Computed values

Q: What does r²SCAN give for Mg₂MnN₂ (C2/m) (remark: without LO-TO splitting)?
A: The highest zone-center phonon frequency is 668 cm⁻¹.

Q: What does r²SCAN give for Tb₂Cu(SO₄)₂(OH)₄ (P2₁/c)?
A: The rms displacement at 298 K (H, a) is 0.124 Å, the rms displacement at 298 K (H, b) is 0.176 Å, the rms displacement at 298 K (H, c) is 0.171 Å, the rms displacement at 298 K (S, a) is 0.067 Å, the rms displacement at 298 K (S, b) is 0.081 Å and the rms displacement at 298 K (S, c) is 0.082 Å.

Q: What does r²SCAN give for MgB₂C₂ (Pnnm) (at T = 600 K)?
A: The lattice thermal conductivity within one 100 nm grain (a) is 29 W/(m K), the lattice thermal conductivity within one 100 nm grain (b) is 4.2 W/(m K) and the lattice thermal conductivity within one 100 nm grain (c) is 42 W/(m K).

Task: estimate the PBEsol on HSE06 bands result for conduction electrons in chalcopyrite AgAlS₂.
Answer: highest phonon energy 61 meV

Task: estimate the r²SCAN result for tetragonal ZrOS (P4/nmm) (at T = 600 K).
Answer: lattice thermal conductivity (a) 9.7 W/(m K), lattice thermal conductivity (b) 9.7 W/(m K) and lattice thermal conductivity (c) 5.0 W/(m K)

Q: What does r²SCAN give for Cu₂SiSe₃ (Cc) (remark: signs depend on the cell's orientation)?
A: The piezoelectric stress coefficient (e31) is 0.00 C/m², the piezoelectric stress coefficient (e32) is -0.05 C/m², the piezoelectric stress coefficient (e33) is 0.21 C/m² and the piezoelectric stress coefficient (e35) is -0.02 C/m².

Q: What does r²SCAN give for MgHgCd2S4 (I-42m)?
A: The refractive indices for light polarised (across c) is 2.339 and the refractive indices for light polarised (along c) is 2.348.

Q: What does r2SCAN+SOC give for conduction electrons in Ba₃SrNb₂O₉ (P3̄m1)?
A: The Seebeck coefficient at 300 K (doping 1e+18 per cm³) is -665 μV/K, the Seebeck coefficient at 300 K (doping 1e+19 per cm³) is -469 μV/K, the Seebeck coefficient at 300 K (doping 1e+20 per cm³) is -280 μV/K and the Seebeck coefficient at 300 K (doping 1e+21 per cm³) is -104 μV/K.

Task: estimate the r2SCAN+SOC result for holes in Ba₂CaB₆O₁₂ (R3̄).
Answer: Seebeck coefficient at 900 K (doping 1e+18 per cm³) 789 μV/K, Seebeck coefficient at 900 K (doping 1e+19 per cm³) 590 μV/K, Seebeck coefficient at 900 K (doping 1e+20 per cm³) 391 μV/K and Seebeck coefficient at 900 K (doping 1e+21 per cm³) 189 μV/K

Q: What does r2SCAN+SOC give for holes in ScTaIr2Sb2 (Pmn21) (remark: The undoped crystal's own electrons and holes change the coefficient by 10 μV/K or more up to 10¹⁹ per cm³ at 900 K, and the second set's often at heavier doping and lower temperature too. Those values hang on the gap, and on giving electrons and holes the same relaxation time. HSE06 gives these bands a gap of 1.12 eV)?
A: The Seebeck coefficient at 300 K (doping 1e+18 per cm³) is 492 μV/K, the Seebeck coefficient at 300 K (doping 1e+19 per cm³) is 298 μV/K, the Seebeck coefficient at 300 K (doping 1e+20 per cm³) is 122 μV/K and the Seebeck coefficient at 300 K (doping 1e+21 per cm³) is 28 μV/K.

Task: estimate the r2SCAN+rVV10 result for Sr₂CaSe₃ (Immm) (at T = 600 K).
Answer: frequency below which heat is carried in 100 nm grains (50%) 77 cm-1 and frequency below which heat is carried in 100 nm grains (90%) 124 cm-1

Q: What does r²SCAN give for Sc₂SiS (R3̄m) (at T = 600 K)?
A: The median free path (heat carriers) is 10 nm, the median speed (heat carriers) is 3.2 km/s and the median lifetime (heat carriers) is 3.0 ps.

Q: What does r²SCAN give for alpha′-Ga₂S₃ (Cc)?
A: The band gap's slope at 300 K (by vibrations at a fixed lattice) is -0.97 meV/K, the band gap's zero point shift (by vibrations at a fixed lattice) is -178 meV and the band gap's shift at 300 K (by vibrations at a fixed lattice) is -386 meV.

Q: What does r²SCAN give for LaSiBO₅ stillwellite (P3₁)?
A: The mean phonon frequency (La) is 132 cm-1, the mean phonon frequency (Si) is 594 cm-1, the mean phonon frequency (B) is 838 cm-1 and the mean phonon frequency (O) is 518 cm-1.

Task: estimate the r²SCAN result for Zr₆GaBi₂ (P6̄2m).
Answer: resistivity at 300 K 58 μΩ cm

Q: What does r²SCAN give for cubic Hf₃N₄?
A: The powder d is 4.66 pm/V, the largest d with pump and harmonic polarised alike is 6.37 pm/V, the refractive index is 3.177 and the Miller ratio is 0.006 pm/V.